First-principles data

Compound, Case, Method, Remark, Result
noncentrosymmetric orthorhombic Pca2₁ polymorph of ZrO2, "(101) film at -3% biaxial strain, uniform polarization reversal with oxygen crossing the cation planes, through Pbcm", LDA, not checked against measurements, polarisation switching barrier 93.0 meV per formula unit; spontaneous polarization Ps (half the switched charge along c) 63.1 μC/cm2
"zinc-doped ZrO2 in the polar Pca2_1 phase, Zn on 3.12% of cation sites with compensating V_O on 1.56% of O sites", "(111) film at +2% biaxial strain, one quasi-random Zr31ZnO63 cell, lowest unconstrained path found for polarization reversal in 32 formula units", r²SCAN+rVV10, not checked against measurements, polarisation switching barrier 9.9 meV per formula unit
"holmium-doped Hf0.5Zr0.5O2 in the polar Pca2_1 phase, Ho on 6.25% of cation sites with compensating V_O on 1.56% of O sites", "stress-free, one quasi-random Hf15Zr15Ho2O63 cell, uniform polarization reversal through the tetragonal structure", r²SCAN+rVV10, not checked against measurements, polarisation switching barrier 46.6 meV per formula unit; total energy change on polarization reversal with the dopant configuration frozen 16.2 meV per formula unit; spontaneous polarization Ps (half the switched charge along c) 48.9 μC/cm2
polar orthorhombic (Pca21) ZrO2 with Sc on 3.12% of the cation sites and H on 1.56% of the anion sites, "stress-free, one quasi-random Zr31ScO63H cell, uniform polarization reversal with oxygen crossing the cation planes, through Pbcm", HSE06 on r²SCAN+rVV10 geometries, not checked against measurements, polarisation switching barrier 159.1 meV per formula unit
polar orthorhombic (Pca21) HfO2 with Sc on 6.25% of the cation sites and W on 3.12% of the cation sites, "stress-free, one quasi-random Hf29Sc2WO64 cell, uniform polarization reversal through the tetragonal structure", LDA, not checked against measurements, polarisation switching barrier 69.8 meV per formula unit; total energy change on polarization reversal with the dopant configuration frozen -2.2 meV per formula unit; spontaneous polarization Ps (half the switched charge along c) 56.8 μC/cm2
"calcium- and hafnium-codoped wurtzite AlN, with 8.33% and 8.33% of cation sites occupied, respectively", "(0001) film at +2% biaxial strain, one quasi-random Al40Ca4Hf4N48 cell, uniform polarization reversal through the layered hexagonal structure", r²SCAN+rVV10, not checked against measurements, polarisation switching barrier 236.2 meV per formula unit; total energy change on polarization reversal with the dopant configuration frozen 12.3 meV per formula unit; spontaneous polarization Ps (half the switched charge along c) 111.6 μC/cm2
wurtzite-type ZnO with calcium substituted on 8.33% of the cation sites, "(0001) film at +1% biaxial strain, one quasi-random Zn44Ca4O48 cell, lowest unconstrained path found for polarization reversal in 48 formula units", PBEsol, not checked against measurements, polarisation switching barrier 48.7 meV per formula unit
"erbium-doped HfO2 in the polar Pca2_1 phase, Er on 6.25% of cation sites with compensating V_O on 1.56% of O sites", "(111) film at 0% biaxial strain, one quasi-random Hf30Er2O63 cell, uniform polarization reversal with oxygen crossing the cation planes, through Pbcm", PBEsol, not checked against measurements, polarisation switching barrier 165.9 meV per formula unit; total energy change on polarization reversal with the dopant configuration frozen 2.8 meV per formula unit; spontaneous polarization Ps (half the switched charge along c) 67.0 μC/cm2
wurtzite Zn0.67Mg0.33O with Zr on 2.08% of the cation sites and compensating vacancies on 2.08% of the cation sites, "stress-free, one quasi-random Zn30Mg16ZrO48 cell, lowest unconstrained path found for polarization reversal in 48 formula units", r²SCAN+rVV10, not checked against measurements, polarisation switching barrier 23.5 meV per formula unit
polar orthorhombic (Pca21) HfO2 with In on 6.25% of the cation sites and compensating vacancies on 1.56% of the O sites, "(001) film at +2% biaxial strain, one quasi-random Hf30In2O63 cell, uniform polarization reversal with the polar and spacer layers swapping roles", LDA, not checked against measurements, polarisation switching barrier 32.8 meV per formula unit; total energy change on polarization reversal with the dopant configuration frozen 4.4 meV per formula unit; spontaneous polarization Ps (half the switched charge along c) 47.8 μC/cm2
polar orthorhombic (Pca21) ZrO2 with Y on 6.25% of the cation sites and Cl on 3.12% of the anion sites, "stress-free, one quasi-random Zr30Y2O62Cl2 cell, uniform polarization reversal with oxygen crossing the cation planes, through Pbcm", r²SCAN+rVV10, not checked against measurements, polarisation switching barrier 106.3 meV per formula unit; total energy change on polarization reversal with the dopant configuration frozen 1.6 meV per formula unit; spontaneous polarization Ps (half the switched charge along c) 62.1 μC/cm2
polar orthorhombic (Pca21) ZrO2 with Al on 3.12% of the cation sites and Cl on 1.56% of the anion sites, "stress-free, one quasi-random Zr31AlO63Cl cell, uniform polarization reversal through the tetragonal structure", HSE06 on r²SCAN+rVV10 geometries, not checked against measurements, polarisation switching barrier 33.6 meV per formula unit
"lutetium-doped ZrO2 in the polar Pca2_1 phase, Lu on 6.25% of cation sites with compensating V_O on 1.56% of O sites", "(111) film at 0% biaxial strain, one quasi-random Zr30Lu2O63 cell, uniform polarization reversal with oxygen crossing the cation planes, through Pbcm", r2SCAN, not checked against measurements, polarisation switching barrier 149.3 meV per formula unit; total energy change on polarization reversal with the dopant configuration frozen 2.0 meV per formula unit; spontaneous polarization Ps (half the switched charge along c) 67.5 μC/cm2
polar orthorhombic (Pca21) Hf0.5Zr0.5O2 with Er on 6.25% of the cation sites and compensating vacancies on 1.56% of the O sites, "(111) film at 0% biaxial strain, one quasi-random Hf15Zr15Er2O63 cell, uniform polarization reversal with the polar and spacer layers swapping roles", r²SCAN+rVV10, not checked against measurements, polarisation switching barrier 48.5 meV per formula unit; total energy change on polarization reversal with the dopant configuration frozen 15.6 meV per formula unit; spontaneous polarization Ps (half the switched charge along c) 48.9 μC/cm2; spontaneous polarization along the film normal 28.4 μC/cm2
Ge-doped polar orthorhombic Hf0.25Zr0.75O2 (Pca2₁) with Ge on 3.12% of cation sites, "stress-free, one quasi-random Zr24Hf7GeO64 cell, uniform polarization reversal through the tetragonal structure", r²SCAN+rVV10, not checked against measurements, polarisation switching barrier 29.4 meV per formula unit; total energy change on polarization reversal with the dopant configuration frozen 0.2 meV per formula unit; spontaneous polarization Ps (half the switched charge along c) 49.1 μC/cm2
anion-doped polar o-HfO2 with 3.12% of the anion sites occupied by N and 1.56% of the O sites vacant as charge compensation, "(001) film at -2% biaxial strain, Hf32O61N2 cell, lowest unconstrained path found for polarization reversal in 32 formula units", r2SCAN, not checked against measurements; the path passes a structure below both polar states, polarisation switching barrier 42.5 meV per formula unit
"calcium-doped HfO2 in the polar Pca2_1 phase, Ca on 6.25% of cation sites with compensating V_O on 3.12% of O sites", "(001) film at -2% biaxial strain, one quasi-random Hf30Ca2O62 cell, uniform polarization reversal with oxygen crossing the cation planes, through Pbcm", r2SCAN, not checked against measurements, polarisation switching barrier 143.8 meV per formula unit; total energy change on polarization reversal with the dopant configuration frozen 0.0 meV per formula unit; spontaneous polarization Ps (half the switched charge along c) 64.6 μC/cm2
wurtzite-type ZnO containing Ce at 4.17% of cation sites and charge-balancing cation vacancies at 4.17% of cation sites, "stress-free, one quasi-random Zn44Ce2O48 cell, uniform polarization reversal through the layered hexagonal structure", r²SCAN+rVV10, not checked against measurements; includes an atom's hop to another site, polarisation switching barrier 116.4 meV per formula unit; total energy change on polarization reversal with the dopant configuration frozen 10.4 meV per formula unit; spontaneous polarization Ps (half the switched charge along c) 88.6 μC/cm2
anion-doped polar o-ZrO2 with 3.12% of the anion sites occupied by N and 1.56% of the O sites vacant as charge compensation, "(111) film at -2% biaxial strain, Zr32O61N2 cell, uniform polarization reversal with oxygen crossing the cation planes, through Pbcm", PBEsol, not checked against measurements, polarisation switching barrier 135.9 meV per formula unit; total energy change on polarization reversal with the dopant configuration frozen 17.3 meV per formula unit; spontaneous polarization Ps (half the switched charge along c) 66.7 μC/cm2
polar orthorhombic (Pca21) Hf0.5Zr0.5O2 with uncompensated vacancies on 3.12% of the O sites, "(111) film at +2% biaxial strain, one quasi-random Hf16Zr16O62 cell, uniform polarization reversal through the tetragonal structure", r²SCAN+rVV10, not checked against measurements; the tetragonal structure is distorted, polarisation switching barrier 53.9 meV per formula unit; total energy change on polarization reversal with the dopant configuration frozen -3.4 meV per formula unit; spontaneous polarization Ps (half the switched charge along c) 50.2 μC/cm2; spontaneous polarization along the film normal 28.7 μC/cm2
wurtzite Al0.75Sc0.25N co-doped with 4.17% C and 4.17% O on the anion sublattice, "stress-free, one quasi-random Al36Sc12C2N44O2 cell, uniform polarization reversal through the layered hexagonal structure", PBEsol, not checked against measurements, polarisation switching barrier 81.5 meV per formula unit; total energy change on polarization reversal with the dopant configuration frozen 3.4 meV per formula unit; spontaneous polarization Ps (half the switched charge along c) 108.0 μC/cm2
wurtzite-type AlN containing Zr at 6.25% of cation sites and charge-balancing cation vacancies at 2.08% of cation sites, "(0001) film at +2% biaxial strain, one quasi-random Al44Zr3N48 cell, lowest unconstrained path found for polarization reversal in 48 formula units", PBEsol, not checked against measurements, polarisation switching barrier 62.6 meV per formula unit
wurtzite-type AlN with iron substituted on 8.33% of the cation sites, "stress-free, one quasi-random Al44Fe4N48 cell, uniform polarization reversal through the layered hexagonal structure", r²SCAN+rVV10, not checked against measurements; an electronic state is unsure, polarisation switching barrier 215.2 meV per formula unit; total energy change on polarization reversal with the dopant configuration frozen 0.0 meV per formula unit; spontaneous polarization Ps (half the switched charge along c) 134.2 μC/cm2
"calcium- and tin-codoped wurtzite GaN, with 4.17% and 4.17% of cation sites occupied, respectively", "stress-free, one quasi-random Ga44Ca2Sn2N48 cell, lowest unconstrained path found for polarization reversal in 48 formula units", r2SCAN, not checked against measurements, polarisation switching barrier 102.7 meV per formula unit